1. adsorbate-free Ru (0001) facet, O atom (bonded to 3 Ru of the surface; one of 3 alike) of reacted O3 (split into 3 × O (on Ru)), coverage 0.99 per nm²: r2SCAN+rVV10 (remark: other products may be lower) shortest O(adsorbate)–Ru(surface) bond length 1.96 Å, maximum bond length r_max(O–Ru_surf) 2.03 Å, height h above the top non-H atom of the adsorbate-free slab 1.2 Å